DFT results

r2SCAN+rVV10 gives Si3BP5 in #194 a density of 2.72 g/cc, an energy relative to competing phases of 362 meV/atom, a cohesive energy (E_coh) of 4.16 eV per atom and a total DOS at the Fermi energy of 0.35 per eV per atom.
DFT-r2SCAN gives ZnRu2O4 in P41212 a calculated electronic band gap of 0.0 eV.
DFT-r2SCAN gives LaTh3Fe8Ge8 in #123 a net magnetic moment μ of 0.0 μB/atom.
DFT-r2SCAN gives BaLaO2 in #227 a V/N of 19 A^3/atom.
DFT-r2SCAN predicts that Ba2Sr2MnFeTaWO12 in #9 has a density of 6.99 g/cc, an energy relative to competing phases of 57 meV/atom and a cohesive energy (E_coh) of 6.09 eV per atom.
DFT-r2SCAN predicts that CoSn2Si2 in P1 has a density of 5.34 g/cc, an energy relative to competing phases of 68 meV/atom, a cohesive energy (E_coh) of 4.29 eV per atom and a total DOS at the Fermi energy of 0.23 per eV per atom.
DFT-r2SCAN predicts that Mn6TeO12 in R-3 has a modulus of rigidity of 83 GPa and a Young modulus of 216 GPa.
DFT-r2SCAN predicts that Nb4Si3 in #15 has a formation energy per atom of -0.7 eV per atom.
DFT-r2SCAN predicts that SrBi2NiSe5 in P21/m has a density of 6.25 g/cc, an energy relative to competing phases of 51 meV/atom, a cohesive energy (E_coh) of 3.42 eV per atom and a total DOS at the Fermi energy of 0.15 per eV per atom.
DFT-r2SCAN predicts that the (001) surface of BiPoONF2 in Pmm2 has a surface energy of 0.1 J m⁻².
DFT-r2SCAN gives Li2Ru2Ge2B in I4/mmm a formation energy per atom of -0.3 eV per atom.
r2SCAN+U predicts that Mn2WO5 in #2 (remark: the magnetic order is undecided) has a highest magnetic moment on any atom of 4.25 Bohr magnetons, a net magnetization of 0.00 T and a ferromagnetic stabilization energy relative to the lowest competing magnetic order of -19 meV per magnetic atom.
DFT-r2SCAN gives In2TaO5 in Cmmm a density of 6.34 g/cc, an energy relative to competing phases of 124 meV/atom and a cohesive energy (E_coh) of 5.61 eV per atom.
DFT-r2SCAN predicts that Nb4B in P4/nbm has a V/N of 16 A^3/atom.
DFT-r2SCAN predicts that YCo2Al2B in #123 has a modulus of rigidity of 96 GPa and a Young modulus of 233 GPa.
DFT-PBEsol predicts that the (010) surface plane of Co5AlSi2 in #71 has a surface energy of 2.1 J m⁻².
r2SCAN+U predicts that BaFe6O10 in #202 has a formation energy per atom of -1.6 eV per atom.
DFT-r2SCAN predicts that Sn5C in #51 has a V/N of 31 A^3/atom.
DFT-r2SCAN predicts that MoGa2Si in Cmcm has a density of 6.89 g/cc, an energy relative to competing phases of 52 meV/atom, a cohesive energy (E_coh) of 4.23 eV per atom and a total DOS at the Fermi energy of 0.21 per eV per atom.
DFT-r2SCAN gives DyZr3N2 in P-3m1 a V/N of 17 A^3/atom.
r2SCAN+U predicts that AlV(BO3)2 in #148 has a modulus of rigidity of 123 GPa and a Young modulus of 310 GPa.
r2SCAN+rVV10 predicts that Bi2Po2Te in #166 has a net magnetic moment μ of 0.0 μB/atom.
DFT-HSE06 predicts that T2-MgAl2C2 has a calculated direct band gap of 3.84 eV.
r2SCAN+rVV10 gives CuBiSb2 in #147 a density of 7.89 g/cc, an energy relative to competing phases of 49 meV/atom, a cohesive energy (E_coh) of 3.03 eV per atom and a total DOS at the Fermi energy of 0.22 per eV per atom.
DFT-r2SCAN gives ThTcCo3 in #187 a density of 10.08 g/cc, an energy relative to competing phases of 310 meV/atom, a cohesive energy (E_coh) of 5.05 eV per atom and a total DOS at the Fermi energy of 1.31 per eV per atom.
r2SCAN+rVV10 gives Y3S5 in #14 a net magnetic moment μ of 0.0 μB/atom.
r2SCAN+rVV10 gives arsenic(V) fluoride in #87 a net magnetic moment μ of 0.0 μB/atom.
DFT-r2SCAN gives Y2PaC2 in P-3m1 a formation energy per atom of -0.5 eV per atom.
DFT-r2SCAN predicts that Ti2MnIn in #123 has a formation energy per atom of -0.2 eV per atom.
DFT-r2SCAN predicts that CrIrSi2 in P21/c has a formation energy per atom of -0.5 eV per atom.
r2SCAN+DMFT at 600 K with a fixed double counting predicts that Fe4Co8Al3P in #221 (double counting: fixed, kelvin: 600) has a proportion of states on the magnetic ions at the poorer edge of the DMFT band gap, defined as 0 if the gap is absent or set by a broad band of 0.00 %.
As measured, B2O3 (phase not stated) has a cohesive energy of 6.467 eV per atom (heats of formation). diffusion Monte Carlo on cohesion (with LDA's fixed nodes) predicts that diboron trioxide in #36 has an atomisation energy per atom calculated with diffusion QMC of 6.67 eV per atom.